one N2 molecule on free-standing monolayer 1H-MoS2 with a vacancy of one Mo and three of its S neighbours (cut from the upper face) was studied in RPBE-D3(0) on r²SCAN+rVV10 geometries (remark: r2SCAN+rVV10 missed its lab check on the few such cases measured; the defect has reconstructed, with an atom moved to another site; one such state, which may not be the lowest), where its chemisorbed-state energy referenced to the gas phase equals 0.167 eV.

Within DFT-HSE06, the lithium-indium pair (Li_Ga–In_Ga) in beta-gallium sesquioxide (charge -1, spin 1/2, on the Ga site with 4 O at a mean 1.84 Å and the Ga site with 6 O at a mean 2.00 Å, about C1 symmetry, nucleus: Ga with 4 O at 1.78 to 1.88 Å, 3.23 Å from the atom with the most spin) (remark: the sign means little, as η is near 1) is found to have a CQ(⁶⁹Ga) of 23.6 MHz and an EFG asymmetry parameter η of 0.90.

aqueous NH3-assisted H2O2 oxidation of the Ge-H bond of GeH(SiH3)2-H, a cluster model for SiGe (3 more explicit waters, c(etchant) = 1 mol/L, etchant preassembled, oxidation in one step) was studied in ωB97M-V/C-PCM//B3LYP-D4 (remark: this method missed its lab check; probably too high, as this functional overestimates saddles with a long O-O bond), where its transition-state Gibbs free energy relative to separated reactants, Ge-O and H-O formation, Ge-H and O-O cleavage and H transfer at 25 °C equals 166.3 kJ/mol.

Rh(EtCp)(CO)2 adsorbed on Rh(111) precovered with 7.6 CO per nm² (supercell area of 1.57 nm²) was studied in r²SCAN+rVV10//rev-vdW-DF2 (remark: the same calculation in rev-vdW-DF2 missed its lab check on clean surfaces; it may split as it lands; the slab's lower magnetic state isn't used), where its adsorption energy penalty vs. the clean surface (positive = weaker binding) equals 0.34 eV.

An ordered monolayer of the carboxylic acid C5H10O2 (R-COOH → RCOO* + H*, R = butyl, H* on a surface anion) on (001) face of bare monoclinic ZrO2 (2.48 molecules/nm², 2 per cell) was studied in optB88-vdW on rev-vdW-DF2 geometries (remark: this kind of calculation missed its lab check; such changes were mostly too negative; the surface may rebuild to a lower form; includes a rearrangement of the surface), where its Φ_coated − Φ_uncoated (step in E_vac at zero band bending) equals -1.49 eV.

Within RPBE//r²SCAN+rVV10, the reaction Y-O-H* + Zr(NMe2)4 → Y-O-Zr(NMe2)3* + HNMe2 (next cycle's ligand exchange; following O-H* + YCp3 → O-Y(C5H5)2* + CpH and then O-Y(C5H5)2* + H2O → O-Y(C5H5)(OH)* + CpH and then O-Y(C5H5)(OH)* + H2O → O-Y(OH)2* + CpH; the grafted Y is bonded to three O and one OH of the surface) on α-cristobalite SiO2(101) with 4.9 single silanols per nm² (1.63 nm² cell) (remark: not checked against measurements; a surface group had already gained or lost an atom, unlike in the equation; the starting fragment isn't quite the equation's) is found to have an adsorption energy prior to reaction (negative values indicate binding) of -0.32 eV, an E(separated products) − E(separated reactants) of -0.61 eV, an E(adsorbed products before desorption) − E(separated reactants) of -0.81 eV and a ΔE_des (gaseous product) of 0.20 eV.

An O atom (bonded to 2 In and 1 Ga; 2.88 Å from the defect) at an O vacancy holding two H (charge 0; as two H on metals; the missing O was bonded to 3 Ga; nearest metals Ga at 1.6 Å, Ga at 2.1 Å, Ga at 2.4 Å, In at 3.3 Å and Ga at 3.4 Å) in amorphous indium-gallium oxide (1:1 In:Ga) was studied in DFT-r2SCAN (remark: such values missed their lab check; a learned potential made the glass; includes a lasting rearrangement of the glass), where its ¹⁷O quadrupole coupling C_Q (eQV_zz/h) equals 5.71 MHz and its EFG asymmetry parameter η equals 0.35.

Within DFT-r2SCAN, Al3Sc [Pm-3m] (L12 structure, in uniaxial strain normal to (100), lateral lattice held) is found to have a true stress in tension at 1.2% strain of 2.40 GPa, a true stress in tension at 3% strain of 5.69 GPa, a true stress in tension at 6% strain of 10.2 GPa, a true stress in tension at 9% strain of 13.7 GPa and a true stress in tension at 12% strain of 15.5 GPa.

The vacancy-carbon pair (V_O–C_O) in orthorhombic hafnium(IV) oxide [No. 29] (charge +1, spin 1/2, on the O site with 4 Hf at a mean 2.18 Å and the O site with 4 Hf at a mean 2.18 Å, about C1 symmetry, nucleus: Hf with 6 O at 2.06 to 2.25 Å and 1 C at 2.32 Å, 2.32 Å from the atom with the most spin) was studied in PBEsol on HSE06 geometries (remark: this charge is never the stable one; the electron may be partly the host's own; the isotropic part lacks core polarization), where its isotropic hyperfine coupling constant of ¹⁷⁷Hf equals 56.8 MHz and its dipolar ¹⁷⁷Hf hyperfine coupling constant T (A∥ = a_iso + 2T) equals 6.28 MHz.

SiHI2 adsorbed on Si-terminated IrSi(011) (axes b < a < c) precovered with 2.5 CH2CHCH2 per nm² (supercell area of 1.57 nm²) was studied in r²SCAN+rVV10//rev-vdW-DF2 (remark: the same calculation in rev-vdW-DF2 missed its lab check on clean surfaces; the layer rearranges into a higher form than its reference, and a lower one may exist; an adsorbed state may be short-lived), where its adsorption energy penalty vs. the clean surface (positive = weaker binding) equals 0.69 eV.

The band of the wag of NH2 bonded to Hf and Si (the lower in wavenumber of 2 such; one mode per cell) at the reacting site before the step N-HfCl2(NH2)* + NH3 → N-HfCl(NH2)2* + HCl (earlier: HfCl4 binds at N-H and loses Cl as HCl, then NH3 replaces the grafted group's Cl with NH2, releasing HCl) on (0001) face of beta-Si3N4 carrying 6.0 NH2 sites and 6.0 NH sites per nm² (1.5 nm² surface cell) was studied in r²SCAN+rVV10, where its contribution of the assigned motion to the band equals 78 %.

Within ωB97X-D3(BJ), gaseous Nb(SiMe3)F4⁻ (doublet, anion of: tetrafluoro(trimethylsilyl)niobium) is found to have a minimum Hirshfeld atomic spin population ρs(F) of 0.00 and a highest Hirshfeld atomic spin density on any F atom of 0.07.